Simulation summary

Calculations on Zr diffusion along the Σ7 (21-30)[0001] symmetric tilt grain boundary in hcp Ru with RPBE (remark: the same calculation in r2SCAN missed its lab check) yield a vacancy-mediated migration barrier of substitutional Zr on Ru sites along [0001], as an Zr–vacancy pair of 2.59 eV, a vacancy-mediated migration barrier of substitutional Zr on Ru sites along [4-510], as an Zr–vacancy pair of 3.65 eV and a Zr interstitial(cy) migration barrier along [4-510] of 4.83 eV.